Calculated properties

C5FeO5 (C2/c), at 4 GPa | SOGGA | electron effective mass: 3.88 m_e
Pb3Cl2Br4 (No. 164) | HSE06+BSE | median energy of the optical transitions: 4.973 eV
Cs2RbRhO6 (Fm-3m) | SevenNet-0 (machine-learned potential) | volume: 21.4 Å³/atom
InGaSSe2 (P3m1), on the lattice of InSbSSe2 | optB88-vdW | density of states within about 0.2 eV of the Fermi level: 0.237 states/eV per atom